Calculated properties

crystal & case & theory & remark & segregation energy relative to a substitutional site in bulk IrAl (negative = favorable segregation) [eV] \\
\hline
substitutional Co on the Ir site at the Σ3 (112)[11̄0] symmetric tilt grain boundary of CsCl-type IrAl & Ir-site substitution at the loosest site, GB area per solute 0.88 nm² & r²SCAN & not checked against measurements & 0.81 \\